Calculated properties

r²SCAN on HSE06 geometries run on germanium, interstitial chromium atom (Cr(i)), at the measured lattice, charge +1, spin 5/2, about Td symmetry, nucleus: Ge with 4 Ge at 2.43 to 2.44 Å, 5.01 Å from the atom with the most spin, mean of 4 alike (remark: the isotropic part lacks core polarization) finished: isotropic ⁷³Ge hyperfine coupling a = -2.77 MHz, axial ⁷³Ge hyperfine coupling b (A∥ = a + 2b) = -0.04 MHz
PBEsol on HSE06 geometries run on monoclinic HfO2 in P21/c, Mg on Hf's site next to S on O's site, charge -1, spin 1/2, on the O site with 3 Hf at a mean 2.08 Å, about C1 symmetry, nucleus: Hf with 6 O at 2.09 to 2.22 Å and 1 S at 2.47 Å, 2.47 Å from the atom with the most spin (remark: this charge is never the stable one) finished: net spin on the atom (in its Voronoi cell) = 0.005 electrons
PBEsol ΔSCF on r²SCAN+rVV10 geometries run on hydroxylated α-quartz SiO2(10-10) with 7.6 vicinal silanol groups per nm², surface O atom (bonded to H and Si, and to Al of the adsorbate; donating an H bond to O; 0.1 Å below the adsorbate-free surface's top heavy atom) beside intact adsorbed AlCl3, adsorbed at a surface density of 0.76 × 10¹⁴ per cm² (remark: its lab check passed, but had no case like this) finished: core-level O 1s binding energy (from the vacuum level of the adsorbate-free surface, calibrated to one measured line) = 539.33 eV, core-level O 1s binding-energy shift (relative to the substrate's own line) = 1.26 eV
GGA-PBEsol run on clean (0001) surface of ruthenium, band of the Ru-C stretch of C bonded to O and Ru (one mode per cell) at the reacting site before the step W(CO)5* → W(CO)4* + CO* (earlier: W(CO)6 dissociates at its bond to CO), computational cell 1.0 nm² in area finished: mean length of the stretching bonds = 1.880 Å
r2SCAN meta-GGA run on cobalt in Fm-3m, pair of carbon interstitials, 108 atoms in the defect-free supercell (remark: not checked against measurements; r2SCAN overstates cobalt's moment; only an order of magnitude, with no vibrational entropy) finished: log10 of the equilibrium pairing constant (the pairs' concentration over the product of the lone atoms', all per host atom, in dilute solution at 100 °C) = 3.0, log10 of the equilibrium pairing constant (the pairs' concentration over the product of the lone atoms', all per host atom, in dilute solution at 400 °C) = 2.2
TASK on r²SCAN geometries run on MgZnO2 (Pmc21) with 12.5% of the Zn sites occupied by Nb (2.6×10²¹ cm⁻³), long-range-ordered alloy, q = 0 dopant with periodic images, r2SCAN lattice of the undoped host, site point group m, no SOC (remark: not checked against measurements; the host is distorted throughout the cell; another form is close in energy, and other methods may prefer it) finished: calculated gap between the doped cell's filled and empty bands (at the sampled k-points) = 1.029 eV
harmonic transition-state theory on rev-vdW-DF2 run on reaction Rh(cod)(Cp)* → Rh(cod)* + (Cp)* on Rh(211) precovered with 1.1 (Cp) per nm², 1.78 nm² cell, cod: 1,5-cyclooctadiene (remark: this method missed its lab check on clean surfaces' barriers; an adsorbate's ring lies on the surface, and has nearly left its metal; may be too fast, as any rise to the separated fragments isn't counted) finished: log10 of the forward rate constant in s⁻¹ (200 °C) = 10.5, log10 of the forward rate constant in s⁻¹ (300 °C) = 11.0, log10 of the forward rate constant in s⁻¹ (400 °C) = 11.4
harmonic transition-state theory on r²SCAN+rVV10//rev-vdW-DF2 run on reaction TaCpN* + H* → TaN* + CpH* on N-terminated ε-TaN(10-11) (remark: the same calculation in rev-vdW-DF2 missed its lab check on barriers; the saddle is only one stage's, and another may be higher; DFT didn't follow the whole path) finished: log10 of the forward rate constant in s⁻¹ (200 °C, per site at unit coverages) = -20.5, log10 of the forward rate constant in s⁻¹ (300 °C, per site at unit coverages) = -14.7, log10 of the forward rate constant in s⁻¹ (400 °C, per site at unit coverages) = -10.6, log10 of the backward rate constant in s⁻¹ (300 °C, per site at unit coverages) = -1.5
LAK on r²SCAN geometries run on amorphous In-Ga-Zn oxide (In:Ga:Zn = 1:1:2), In atom (bonded to 5 O; 2.70 Å from the defect) at interstitial H (charge +1; as a hydroxyl; nearest metals Ga at 2.5 Å, Zn at 2.6 Å, Ga at 2.7 Å, In at 2.7 Å and In at 2.8 Å) (remark: such values missed their lab check, which had only other elements; a learned potential made the glass; includes a lasting rearrangement of the glass) finished: quadrupole coupling C_Q of ¹¹⁵In = 295 MHz
r2SCAN meta-GGA run on GaN (wurtzite), Be content 25% and Zr content 25% of cation sites, fully relaxed, single Ga24Be12Zr12N48 SQS, single domain (remark: not checked against measurements) finished: piezoelectric constant e33 = 1.75 C/m², piezoelectric constant e31 = -0.21 C/m², piezoelectric constant e15 = -0.04 C/m², piezoelectric constant e31,f of a clamped film = -0.98 C/m²
PBEsol at r²SCAN's lattice run on zinc-blende GaAs in F-43m, As on Ga's site next to N on As's site, charge 0, C3v symmetry, local vibrational mode: the highest of 2, 2-fold degenerate finished: harmonic wavenumber (64-site cell, one k-point) = 600 cm-1
HSE06 on r²SCAN geometries run on a-InGaZnO (In:Ga:Zn = 3:2:1), O atom (neighbours Ga at 1.90 Å (which has 3 O), Ga at 1.90 Å (4 O), In at 2.18 Å (5 O), In at 2.53 Å (6 O); 3.23 Å from the defect) at an O vacancy with one H 3.4 Å away (charge 0; as H on metal; the missing O was bonded to 1 Ga and 3 Zn; the metals nearest to the vacant site are Zn at 1.7 Å, Ga at 1.8 Å, Zn at 2.0 Å, In at 3.2 Å and Ga at 3.5 Å) (remark: not checked against measurements; a learned potential made the glass; this form is never the stable one in HSE06) finished: isotropic ¹⁷O hyperfine coupling = -35.5 MHz, principal ¹⁷O hyperfine value (smallest in size) = -22.8 MHz, principal ¹⁷O hyperfine value (middle in size) = -23.1 MHz, principal ¹⁷O hyperfine value (largest in size) = -60.5 MHz
LAK on r²SCAN geometries run on amorphous In2O3, In atom (bonded to 5 O; 2.66 Å from the defect) at interstitial H (charge +1; as a hydroxyl; nearest metals In at 2.6 Å, In at 2.6 Å, In at 2.6 Å, In at 2.7 Å and In at 2.8 Å) (remark: such values missed their lab check, which had only other elements; a learned potential made the glass; the sign means little, as η is near 1) finished: quadrupole coupling C_Q of ¹¹⁵In = 217 MHz
DD-RSH-CAM + a hydrogenic model with r²SCAN's band mass run on clausthalite (lead selenide), substitutional antimony on the lead site (Sb(Pb)) (remark: spin-orbit coupling matters here, and is left out; this method missed its lab check) finished: transition level above valence band (+1/0) = 0.54 eV, transition level below conduction band (+1/0) = 0.00 eV
r²SCAN + T-matrix and Boltzmann transport run on aluminum nitride, substitutional palladium on the aluminum site (Pd(Al)), charge state -3, free-carrier scattering neglected, defect concentration 1 × 10²⁰ cm⁻³, T = 300 K, RTA (remark: this method missed its lab check on dopants that give free carriers; the defect's scattering is probably a little low) finished: phonon frequency (below which 50% of the heat is carried) = 5.0 THz, phonon mean free path (below which 50% of the heat is carried) = 74 nm
harmonic transition-state theory on r²SCAN+rVV10//rev-vdW-DF2 run on reaction NiCp(NO)* → Ni(NO)* + (Cp)* on Ni-terminated δ-Ni2Si(100) (axes b < a < c) precovered with 13.4 Si per nm², slab area 1.05 × 10⁻¹⁴ cm² per cell (remark: the same calculation in rev-vdW-DF2 missed its lab check on clean surfaces' barriers; the barrier may be too high, as the path starts above the reactants' lowest state; the surface itself rearranges; DFT didn't follow the whole path; may be too fast, as any rise to the separated fragments isn't counted) finished: log10 of the reaction probability per collision from the gas (300 °C) = 0.0
PBEsol on HSE06 geometries run on gallium phosphide, vacancy–hydrogen defect pair (V(Ga)–H(i)), charge 0, spin 1, about C3v symmetry, nucleus: P with 4 Ga at 2.36 to 2.37 Å, 3.9 Å from the atom with the most spin, mean of 3 alike finished: net spin on the atom (in its Voronoi cell) = 0.033 electrons
r²SCAN on r²SCAN+rVV10 geometries run on OH-terminated anatase TiO2(001) (4.7 terminal OH nm⁻²), C atom (in C12H21O2Ti; bonded to 3 H and O; one of 2 alike) of the adsorbed product of the step O-H* + Ti(C5Me5)(OMe)3 → O-Ti(C5Me5)(OMe)2* + MeOH, adsorbed at a surface density of 0.78 × 10¹⁴ per cm² (remark: the real surface's full reconstruction is left out; the product may have lower forms) finished: Bader charge of C (ground state) = 0.53 e, Bader charge of C (with the core hole, counting its charge) = -0.54 e, adsorbate's gain of Bader electrons with the core hole (which overstates the charge transfer) = 0.11, range of the initial-state C 1s shifts over the like atoms (highest less lowest) = 0.17 eV
optB88-vdW//rev-vdW-DF2 run on CH3C(CH2)CH2(ads) → CH2CCH2(ads) + CH3(ads) on η2-phase CuAl(001), Al/Cu-terminated, Miller indices referred to axes b < c < a (remark: the same calculation in rev-vdW-DF2 missed its lab check) finished: activation barrier from the adsorbed reactant = 1.71 eV
r2SCAN meta-GGA run on Li-doped antipolar orthorhombic Pbca Hf0.5Zr0.5O2 with 6.25% Li on the cation sites and 4.69% charge-compensating O vacancies on the O sites, fully relaxed, single Hf15Zr15Li2O61 SQS (remark: not checked against measurements; the polar phase is strongly distorted) finished: energy relative to the polar Pca21 phase = -4.2 meV per formula unit
r2SCAN meta-GGA run on In-Zn-O in the amorphous phase (In:Zn at. ratio 1:1), Zn atom (bonded to 4 O; 2.82 Å from the defect) at an O vacancy holding one H (charge -1; as H on metal; the missing O was bonded to 3 In; nearest metals In at 2.1 Å, In at 2.2 Å, In at 2.3 Å, Zn at 3.1 Å and Zn at 3.2 Å) (remark: such values missed their lab check; a learned potential made the glass; it may ionize in a larger cell; metals trap two of the electrons, and in HSE06 such forms are almost never as stable as charge +1) finished: quadrupole coupling C_Q of ⁶⁷Zn = 21.7 MHz, field-gradient asymmetry η = 0.73
HSE06 on HSE06+D3(BJ) geometries run on amorphous HfO2 on monolayer WSe2, Hf atom (bonded to 1 H at 1.89 Å and 5 O at 2.04 to 2.12 Å; bonded to the added H; 5.4 Å into the amorphous HfO2 from the interface) at interstitial H (charge -1; 6.6 Å into the amorphous HfO2 from the interface) in a stack (remark: one small model of the interface; includes a wider rearrangement of the stack) finished: intrinsic-atomic-orbital (IAO) charge of Hf (ground state) = 1.48 e
harmonic transition-state theory on RPBE//rev-vdW-DF2 run on surface reaction Ir(CH2CHCH2)3_ads → Ir(CH2CHCH2)2(CH2CCH2)_ads + H_ads on Ir(111) with 5.0 × 10¹⁴ cm⁻² of preadsorbed O, slab area 1.61 × 10⁻¹⁴ cm² per cell (remark: any barrier to entering the layer is left out; may be too fast, as any rise to the separated fragments isn't counted) finished: log10 of the reaction probability per collision from the gas (300 °C, if the layer doesn't block it) = -10.7
ωB97M-V//r²SCAN+rVV10 run on BCl3-adsorbed fluorinated α-Al2O3(1-102) slab with 8.2 terminal and 8.2 bridging F per nm², 0.82 intact molecules per nm² (remark: not checked against measurements; the surface is metastable, as it has a lower form; a bond of the surface opens) finished: adsorption energy (negative if bound) = -0.72 eV